Computed values

* ordered Bi2Te1.5S1.5 (Pmn2_1): rev-vdW-DF2 ΔH_mix relative to Bi2S3 (Pnma) and Bi2Te3 (Pnma) 53.11 meV/atom